Calculated properties

crystal  symmetry  case  theory  In-P bond length (most elongated bond of this type) under a shear strain of 17.5% [Å]  In-P bond length (most elongated bond of this type) under a shear strain of 21% [Å]  In-P bond length (most elongated bond of this type) under a shear strain of 24.5% [Å]  In-P bond length (most elongated bond of this type) under a shear strain of 28% [Å]  In-P bond length (most elongated bond of this type) under a shear strain of 31.5% [Å]  In-P bond length (most elongated bond of this type) under a shear strain of 35% [Å]
InP  F-43m  ordered alloy with S on 1 of 8 P sites, neutral In8P7S cell of symmetry F-43m, in shear on (111) along [11-2], other stresses relaxed  DFT (r2SCAN)  2.574  2.579  2.584  2.591  2.598  2.607